Computed values

At the DFT (PBEsol) level, KAgAu2Se2 [C2/m] shows a mean atomic volume of 27.3 Å^3/atom. At the hybrid DFT (HSE06) level, KNa2BN2 [I4/mmm] shows a calculated bandgap energy of 3.06 eV. At the DFT (r2SCAN) level, cubic TiAl3 (-0.5% equibiaxial strain in (001)) shows a density ρ of 3.480 g/cm^3, an avg. NN distance r_NN of 2.783 Å, a shortest Al–X distance (X in the first shell) of 2.783 Å, a maximum first-shell bond length around aluminum of 2.794 Å and a lattice strain perpendicular to the (001) planes of 0.304 %. In experiments on unstrained TiAl3 (I4/mmm), the density is 3.3 g/cm³. According to DFT (r2SCAN), RbZnAs [P4/nmm] has a formation enthalpy of -0.53 eV/atom. At the DFT (r2SCAN) level, Ra3Sr3S2O4 [P-1] shows a mean electronic dielectric constant ε_∞ of 4.067 and a directionally averaged long-wavelength refractive index of 2.017. At the AFQMC level, RbI [P63/mmc] shows a cohesive energy per atom of 2.804 eV/atom. Measurements on RbI (Fm-3m) find a cohesive energy of 124.6 kcal/mol. At the HSE06+D3(BJ) level, NbWSSe3 [P3m1] shows a minimum optical phonon frequency ω_min at the Γ point (imaginary modes negative) of 31.28 cm-1. According to hybrid DFT (HSE06), SnAs3 [Pmm2] has a density of states within about 0.2 eV of the Fermi energy of 0.255 states/eV per atom. According to DFT (r2SCAN), PdNi2Al3 [P4/mmm] has a c-axis resistivity scaling figure of merit (ρ_0λ) of 9.923 10⁻¹⁶ Ω m². At the hybrid DFT (HSE06) level, LaPd2Ga [P63/mmc] shows a mean atomic volume of 20.6 Å^3/atom. At the hybrid DFT (HSE06) level, Cs2MoOF5 [I4mm] ((001) plane strained biaxially by -3.6%, remaining dimensions unchanged) shows a calculated bandgap energy of 3.26 eV. According to DFT (r2SCAN), CoGe2 [I4/mcm] has a unit-cell edge length a of 5.708 Å, a lattice constant c of 5.035 Å, a density ρ of 8.268 g/cm^3, an avg. NN distance r_NN of 2.488 Å and a minimum nearest-neighbour distance for Co of 2.488 Å. As measured, CoGe2 (face-centered orthorhombic) has a density of 7.5 g/cm³. According to DFT (r2SCAN), ordered MgSe0.5Te0.5 [P3m1] (-1% equibiaxial strain in (0001)) has a unit-cell edge length a of 4.347 Å, a lattice constant c of 7.196 Å, a density ρ of 3.598 g/cm^3, an avg. NN distance r_NN of 2.623 Å, a shortest Te–X distance (X in the first shell) of 2.734 Å and a maximum first-shell bond length around tellurium of 2.797 Å. At the rVV10 level, Hf2InN [R-3m] shows a density of states within about 0.2 eV of the Fermi energy of 0.383 states/eV per atom and a mean magnitude of the group velocity on the Fermi surface of 4.615 10⁵ m/s. According to DFT (LDA), HfOs4Pt [F-43m] has a density of states within about 0.2 eV of the Fermi energy of 1.528 states/eV per atom. According to DFT (PBEsol), AgAuSnO2 [C2/c] has an effective mass of electrons of 0.42 m₀. According to DFT (r2SCAN), BeMgSnSiP4 [I-4] has a low-frequency dielectric constant of 11.0. At the SevenNet-l3i5 (machine-learned potential) level, CuAlSnS4 [I-4] shows a minimum optical phonon frequency ω_min at the Γ point (imaginary modes negative) of 79.74 cm-1. At the PET-OMAD-S (machine-learned potential) level, Ti4C2SnP [P-6m2] shows a formation enthalpy of -0.99 eV/atom. According to PBEsol+SOC, MnSnN2 [I-42d] (remark: not the ground state) has a magnetization M of 1.24 Bohr magnetons per atom. According to DFT (PBEsol), BaVNiP2 [I-4m2] has a density of states within about 0.2 eV of the Fermi energy of 0.452 states/eV per atom, a spin polarisation in the vicinity of the Fermi level of 49.28 %, a Voigt–Reuss–Hill shear modulus of 47.56 GPa, an E_Hill of 119.6 GPa, a C11 of 158.6 GPa and a C12 of 53.51 GPa. According to DFT (PBEsol), SnTe2 [Pnnm] has a mean atomic volume of 33.4 Å^3/atom. At the hybrid DFT (HSE06) level, Lu [P63/mmc] (+1% biaxial strain in the (11-20) plane) shows a density of states within about 0.2 eV of the Fermi energy of 1.590 states/eV per atom, a mean magnitude of the group velocity on the Fermi surface of 3.104 10⁵ m/s, an energy relative to the unstrained structure of 1.347 meV per atom and a mean in-plane normal stress in the tension-positive convention of 0.695 GPa. At the optB86b-vdW level, YZnPO [R-3m] shows a calculated lowest direct bandgap of 1.319 eV. According to DFT (LDA), cubic antiperovskite PdCu3N has a formation enthalpy of -0.02 eV/atom. According to MACE-MPA-0 (machine-learned potential), Mg2Y6Ga3Si [I4mm] (-1.6% equibiaxial strain in (001)) (remark: without LO-TO splitting) has a highest phonon wavenumber at q = 0 (without LO–TO splitting) of 216 cm-1. According to DFT (LDA), BeSeO4 [I-4] has a formation enthalpy of -1.55 eV/atom. As measured, BeSeO4 (phase not stated) has a formation enthalpy of -892.4 kJ/mol (298 K). According to r2SCAN+SOC, Hf4Si2CN [P-3m1] has a density of states within about 0.2 eV of the Fermi energy of 0.333 states/eV per atom. According to DFT (r2SCAN), Al6As5Sb [C222] (at a pressure of 3 GPa) has a maximum first-shell bond length around arsenic of 2.449 Å and a volume strain ε_V of -3.764 %. According to hybrid DFT (HSE06), ordered Cd0.5Hg0.5S [I-42d] (+1% equibiaxial strain in (100)) has a calculated lowest direct bandgap of 1.159 eV, an energy relative to the unstrained structure of 0.784 meV per atom and a mean in-plane normal stress in the tension-positive convention of 0.487 GPa. According to hybrid DFT (HSE06), LiZnSbO4 [I-4] has a minimum optical phonon frequency ω_min at the Γ point (imaginary modes negative) of 154.5 cm-1. According to DFT (r2SCAN), Sc2C [P63mc] has a density ρ of 3.159 g/cm^3, an avg. NN distance r_NN of 2.278 Å, a unit-cell edge length a of 3.326 Å, a lattice constant c of 11.18 Å and an average distance from the C site to its 6 nearest neighbors of 2.281 Å.